RPBE//r2SCAN+rVV10 gives the reaction Si-H* + FeCp2 → Si-Fe(C5H5)* + CpH (ligand exchange on a hydrogen-ended surface) on Si(100)-(2×1), with one H on each dimer atom (1.18 nm² cell) (remark: not checked against measurements; a spin crossing wasn't calculated) an E_a (relative to the adsorbed state) of 2.66 eV, a TS energy vs. separated reactants of 2.97 eV and a ΔE‡_rev, largest rise from a minimum to a saddle of 0.16 eV.
r2SCAN predicts that the V_Al–B complex in Ru₂Al₃ (I4/mmm, #139) (symmetry-distinct Al site of lowest energy, 4 B–Ru and 1 B–Al contacts) (remark: not checked against measurements) has an interstitial B–vacancy binding energy without zero-point correction (positive = attractive) of 2.93 eV and an E_b of interstitial B to the vacancy (with ZPE, E_b > 0 for attraction) of 2.96 eV.
HSE06 predicts that the complex formed by a germanium atom occupying a silicon lattice site and a hafnium atom occupying a silicon lattice site in alpha-quartz silicon dioxide (P3₂21, #154) (charge -1, spin 1/2, about C1 symmetry, nucleus: Si with 4 O at 1.59 to 1.63 Å, 3.08 Å from the atom with the most spin) (remark: a lower, rearranged state exists; the isotropic part lacks core polarization) has an isotropic hyperfine interaction with the ²⁹Si nucleus of -10.1 MHz and an A_dip(²⁹Si) (A∥ = A_iso + 2A_dip) of -0.80 MHz.
RPBE on r2SCAN geometries gives the recoil ejection of Hf from the surface of S-substituted monoclinic HfO₂(1̄11) (0.8 S/nm² on O sites, starting from the bare surface) (surface-normal outward recoil, Hf with 5 Hf-O / 1 Hf-S bonds to the surface, 1.13 Å below the topmost atom, lateral cell 1.31 nm², 0 K) (remark: not checked against measurements) a ΔE for removal of neutral Hf to infinity (all atoms frozen) of 21.27 eV.
LAK on r2SCAN geometries gives a Ga atom (bonded to 4 O; 3.56 Å from the defect) at an O vacancy (charge +2; the missing O was bonded to 1 In, 1 Ga and 1 Zn; nearest metals Ga at 2.4 Å, In at 2.5 Å, Zn at 2.6 Å, Ga at 2.8 Å and Zn at 3.3 Å) in low-density a-InGaZnO₄ (ρ = 5.24 g/cm³) (remark: such values missed their lab check; a learned potential made the glass) a ⁷¹Ga quadrupole coupling C_Q (eQV_zz/h) of 16.4 MHz.
rev-vdW-DF2 gives IrF* → Ir* + F* on B-precovered Ir(111) (23.3 B/nm²) (cell cross-section 1.03 nm^2) (remark: the surface itself rearranges; the search may have missed a lower arrangement of the layer) an Ir–F distance in the transition state, breaking bond of 2.12 Å, a magnitude of the TS imaginary frequency with the slab atoms held fixed of 148 1/cm, a Bader charge on the adsorbate in the transition state (net) of -0.84 e and an E_ZPE(TS) − E_ZPE(IS) of -0.01 eV.
ωB97M-V/SMD//B3LYP-D4 predicts that the third intermediate in the aqueous cleavage of the Si-Si bond of SiF3-SiF3 (a cluster model of silicon) by OH⁻ (3 further explicit waters, etchant at 1 mol/L, associative path; at this point: with the bond broken and a new group on the center) has an intrinsic atomic orbital partial charge on the central silicon atom of 2.03 e and an IAO atomic charge on the departing Si atom of 0.97 e.
r2SCAN gives Ti migration by the vacancy mechanism in RuAl (Pm-3m) (starting from Ti on Ru's site and a vacancy of Ru, whose lowest pair has Ti moved to Al's site) a net atomic charge of Ti from Bader analysis, lowest-energy state of 1.41 e, a local magnetic moment on Ti in the most stable configuration of 0 μB, a defect-induced volume change upon relaxation, lowest-energy state of 4.2 Å3, a nearest titanium-ruthenium separation in the lowest-energy state of 2.48 Å and a nearest titanium-aluminum separation in the lowest-energy state of 2.83 Å.
HSE06 predicts that a vacancy of B next to interstitial H in BN (F-43m) (charge -1, spin 1/2, about Cs symmetry, nucleus: N with 4 B at 1.56 to 1.58 Å, 2.43 Å from the atom with the most spin) has a ¹⁴N Fermi contact hyperfine constant of 7.34 MHz, a ¹⁴N anisotropic hyperfine constant b (A∥ = a + 2b) of 2.60 MHz, a ¹⁴N nuclear quadrupole coupling constant of 0.15 MHz, a η_Q of 0.24, a Voronoi spin population of the atom of 0.040 electrons and a spin-up minus spin-down s occupation in the atom's PAW sphere of 0.003 electrons.
r2SCAN+rVV10 gives the reaction La* + 3 F* + Htfac(g) → La vacancy + LaF2(tfac)(g) + HF(g) (tfac = trifluoroacetylacetonate) at a top La atom (originally bonded to 9 F) on (0001) LaF₃ (1.33 nm^2 surface supercell) (remark: this method missed its lab check on which materials etch) a net reaction energy per atom removed of 5.88 eV.
HSE06 predicts that the oxygen vacancy with an added hydrogen atom near the interface of orthorhombic Hf₀.₅Zr₀.₅O₂(100) deposited on amorphous SiO₂ (1.8 Å deep in the o-phase Hf₀.₅Zr₀.₅O₂, relative to interface 2) (remark: one site in one model; this method missed its lab check) has a (+1/-1) charge transition level above the VBM of orthorhombic Hf₀.₅Zr₀.₅O₂ of 4.84 eV.
PBEsol on r2SCAN+rVV10 geometries predicts that (001)-oriented polar orthorhombic Hf₀.₅Zr₀.₅O₂ (space group Pca2_1) between short-circuited titanium-terminated TiN(111) electrodes (8 cation planes thick, ordered alloy, rock-salt TiN strained to fit the film, single domain, polarization counted from cubic fluorite, with Al in place of all the outermost cations and 1/2 O removed for each outermost cation at its top interface, at the bottom electrode) (remark: the same calculation in r2SCAN+rVV10 missed its lab check; an interface reacted; includes any change in the interface's bonding) has a change in the interfacial barrier E_C − E_F on ferroelectric switching (P away from minus toward the electrode) of 0.45 eV.
rev-vdW-DF2 predicts that the reaction Rh(CH2CHCHCH2)(Cp)* + O* → Rh(CH2CHCHCH2)* + cyclo[CH(O)CHCHCHCH]* on Rh(100) (remark: this method puts whole depositions too far uphill; an adsorbate's ring lies on the surface, and has nearly left its metal) has a reaction energy for separately adsorbed reactants and products of 0.03 eV.
LAK on r2SCAN geometries gives an In atom (bonded to 4 O; to 5 O without the defect; 2.69 Å from the defect) at an O vacancy (charge +2; the missing O was bonded to 4 In; nearest metals In at 2.2 Å, In at 2.4 Å, In at 2.5 Å, In at 2.7 Å and In at 3.6 Å) in amorphous In-Ga-Zn oxide (In:Ga:Zn = 4:1:1) (remark: such values missed their lab check, which had only other elements; a learned potential made the glass) a ¹¹⁵In NQCC (C_Q) of 325 MHz.
TASK gives an O vacancy near the interface of amorphous Al2O3 on SnO(001) (1.1 Å into the amorphous Al2O3 from interface 1) (remark: one site in one model; shallow levels aren't counted) a thermodynamically stable charge state for all Fermi levels in the SnO gap of 0.00 e.
DD-r2SCAN gives Au on Mg's site in MgO (Fm-3m) (net spin 1 μB at charge 0 and 0 μB at charge -1) (remark: from an extrapolated curve; such barriers missed their lab check, and real ones can be far lower) a classical hole capture barrier at charge -1 from the configuration coordinate diagram of 1.81 eV.
HSE06 on r2SCAN+rVV10 geometries gives a 5-layer stack of InSe in AbbA CaaC AbbA BccB CaaC stacking (sites lettered from the bottom, anions in capitals) (remark: not checked against measurements) a calculated band-gap energy of 1.43 eV.
rev-vdW-DF2 gives the PtSSe/PtSe₂ heterobilayer (PtSSe on top, ordered S-Pt-Se from the bottom) under interlayer sliding from AbC AbC to AbC BcA stacking (stacking listed bottom to top, anions in uppercase, layers strained to a common in-plane lattice constant) (remark: not checked against measurements; sensitive to the choice of valence shells) an interlayer binding energy in AbC AbC stacking of 25.30 meV/Å^2, a sliding energy barrier from AbC AbC stacking of 77.56 meV per unit cell, an area-normalised sliding barrier from the AbC AbC stacking of 6.653 meV/Å^2, an interlayer sliding barrier out of the AbC BcA stacking of 5.94 meV per unit cell and an ideal interlayer shear strength for sliding from AbC AbC stacking of 1472 MPa.
r2SCAN+rVV10 on rev-vdW-DF2 geometries gives an ordered monolayer of the sulfonic acid C12H26O3S (R-SO3H → RSO3* + H*, R = dodecyl, H* on a surface anion) on bare rutile TiO2(110) (3.49 molecules per nm², 2 per cell) (remark: this kind of calculation missed its lab check; sensitive to the slab's thickness; such changes were mostly too negative) a surface-dipole contribution to the work function change on coating (vacuum-level step, no band bending) of -0.88 eV.
harmonic transition-state theory on RPBE//rev-vdW-DF2 gives the step SiH₄* + Cl* → SiH₃* + HCl* on the C54 TiSi₂(131) surface terminated by Si/Ti (setting a < b < c) (remark: the path's real top is probably higher; probably too high; only an estimate, as no saddle converged; a reactant or product has no intact minimum) a base-10 logarithm of the per-site forward rate constant in s⁻¹ at 200 °C and unit coverages of -5.1, a base-10 logarithm of the per-site forward rate constant in s⁻¹ at 300 °C and unit coverages of -1.6 and a base-10 logarithm of the per-site forward rate constant in s⁻¹ at 400 °C and unit coverages of 0.8.
detailed balance with unit sticking on optB88-vdW//rev-vdW-DF2 predicts that Al(CH₂CHCH₂)Cl₂ adsorbed on the Al-terminated NiAl(100) surface (remark: the same calculation in rev-vdW-DF2 missed its lab check on binding energies) has a log10(k_des/s⁻¹) at 200 °C of -15.5, a log10(k_des/s⁻¹) at 300 °C of -9.4 and a log10(k_des/s⁻¹) at 400 °C of -5.1.
r2SCAN predicts that S substituting for Cu at the coincidence interface of Al-terminated θ-CuAl2(001) with N-terminated WC-type TaN(0001) (most stable site, one solute atom per 1.08 nm², matched at 3:15 surface cells, rotated by 15°, TaN strained by 0.1% and -3.7%) (remark: an idealized interface, with no sites tried inside the TaN) has a distance from the S solute to the nearest Cu atom of 2.29 Å, a distance from the S solute to the nearest Al atom of 2.36 Å, a distance from the S solute to the nearest N atom of 3.00 Å and a Voronoi volume of the S solute of 17.3 Å3.
B3LYP-D4/C-PCM gives the third transition state in the aqueous cleavage of the W-O bond of WO2(OH)-OWO2OH (a cluster model of WO3) by two HF (3 further explicit waters, etchant at 1 mol/L, its parts already together, a path on which the metal first binds the new group; at this point: W-O breaks) a W–O distance to the leaving group of 3.256 Å and an imaginary frequency magnitude of 62 1/cm.
r2SCAN ΔSCF on r2SCAN+rVV10 geometries gives a surface O atom (bonded to 3 La, and to Hf of the adsorbate; 0.3 Å below the adsorbate-free surface's top heavy atom) beside the adsorbed product of the step O-Hf(NEtMe)3* + H2O → O-Hf(NEtMe)2(OH)* + HNEtMe (earlier: Hf(NEtMe)4 binds at O-H and loses NEtMe as HNEtMe) on hydroxylated (0001) surface of hexagonal La₂O₃ with 10.0 OH groups per nm² (at a coverage of 0.83/nm²) (remark: its lab check passed, but had no case like this; one of several forms of this termination; the surface is metastable, as it has a lower form; the substrate's O line converged slowly; the product may have lower forms; a little less sure, as it converged slowly) an O 1s binding energy shift relative to the substrate peak of 0.35 eV and a core-hole screening contribution to the O 1s BE shift relative to the substrate signal of 0.28 eV.
r2SCAN gives a Ga atom (bonded to 5 O; 3.42 Å from the defect) at interstitial H (charge -1; as a hydroxyl; nearest metals Ga at 2.3 Å, Zn at 2.4 Å, Ga at 2.6 Å, Ga at 3.1 Å and Zn at 3.2 Å) in amorphous gallium zinc oxide with an atomic Ga:Zn ratio of 5:1 (remark: such values missed their lab check; a learned potential made the glass; metals trap two of the electrons) a ⁷¹Ga quadrupole coupling C_Q (eQV_zz/h) of -26.4 MHz and an asymmetry parameter η of the electric field gradient tensor of 0.44.
LAK with a full core hole on r2SCAN geometries gives an O atom (neighbours Ga at 1.80 Å (which has 4 O), Zn at 1.91 Å (4 O), In at 2.39 Å (5 O)) in amorphous multicomponent oxide with In, Ga and Zn cations in a mole ratio of 1:4:1 (pristine, quenched model 8, 1 eV broadening, energies calibrated against the measured ZnO peak) (remark: such values missed their lab check; a learned potential made the glass) an onset energy of the oxygen K-edge NEXAFS spectrum at the 0.25 Mb level of 531.52 eV, a normalized first moment of the O K-edge XAS spectrum over 528–548 eV of 538.38 eV, an O K-edge XANES peak energy (peak 1 of 5) of 533.2 eV, an energy of the 2nd of 5 maxima in the oxygen K-edge X-ray absorption spectrum of 535.9 eV, an O K-edge absorption peak energy (3rd of 5 peaks) of 538.0 eV and an oxygen K-edge absorption peak energy (4th of 5 peaks) of 543.1 eV.
RPBE on rescaled r2SCAN geometries gives the Ti_Ru + H_i defect complex in Ru (ruthenium metal) (P6₃/mmc, #194) (96 atoms in the defect-free supercell) (remark: not checked against measurements; only an order of magnitude, with no vibrational entropy) a base-10 logarithm of the mass-action constant for pair formation at 100 °C (dilute solution, concentrations per host atom) of 2.8 and a base-10 logarithm of the mass-action constant for pair formation at 400 °C (dilute solution, concentrations per host atom) of 2.0.
rev-vdW-DF2//r2SCAN+rVV10 gives the reaction Ga* + 3 F* + 2 Hdmae(g) → Ga vacancy + GaF(dmae)2(g) + 2 HF(g) (dmae = 2-dimethylaminoethoxide) at a top Ga atom (originally bonded to 5 F) on GaF3(01-12) at its fivefold site (2.01 nm² cell) (remark: r2SCAN+rVV10 missed its lab check on which materials etch) a net reaction energy per atom removed of 2.51 eV.
r2SCAN gives an O atom (bonded to 1 Ga and 2 Zn; 3.34 Å from the defect) at an O vacancy (charge 0; the missing O was bonded to 1 Ga and 2 Zn; nearest metals Zn at 1.3 Å, Ga at 1.6 Å, Zn at 1.7 Å, Zn at 3.4 Å and Ga at 3.5 Å) in amorphous Ga-Zn oxide (Ga:Zn = 1:2) (remark: such values missed their lab check; a learned potential made the glass) a C_Q (e²qQ/h) of ¹⁷O of 5.22 MHz and an asymmetry parameter η of the electric field gradient tensor of 0.17.
r2SCAN+rVV10 predicts that the ligand transfer F* + Hacac → acac* + HF, which hands acac to a top Al atom (originally bonded to 5 F) on α-AlF₃(112̄0) (1.39 nm^2 surface supercell) (remark: this method missed its lab check on barriers; a lower path may exist; the product has a lower form; the saddle may be that of another motion) has an overall barrier height with desorption, max(E_j − E_i) for state j after state i of 1.64 eV.
CCSD(T)//ωB97X-D3(BJ) predicts that the gas-phase dissociative electron attachment e⁻ + AsMe2(OSiMe3) → AsMe2 + OSiMe3⁻ (remark: not checked against measurements) has a thermochemical onset at 0 K of 0.82 eV.
rev-vdW-DF2 on r2SCAN+rVV10 geometries predicts that one NH3 molecule in amorphous GeSe2 (at one cell's bottleneck, centred 2 Å from the nearest atom of the undisturbed glass, closest contact H to Se 2.40 Å) (remark: not checked against measurements; a learned potential made the glass; a lower path may be missing; counted from a lower form of the glass; the top is approximate, as no saddle converged) has an energy barrier for diffusion along the easiest path through the glass (highest point minus lowest-energy site) of 0.93 eV.